First-principles data

With BEEF-vdW on rev-vdW-DF2 geometries, we obtain for an ordered monolayer of the amine C18H39N (R-NH2 → RNH2*, R = octadecyl) on bare (001) facet of the β polymorph of Mo2N (3.69 molecules/nm², 2 per cell) (remark: not checked against measurements; r2SCAN+rVV10's magnetism here may be an artefact; the uncoated surface has a lower, rebuilt form) a reaction energy per molecule (from the uncoated surface and the gas, negative if favourable) of -1.82 eV.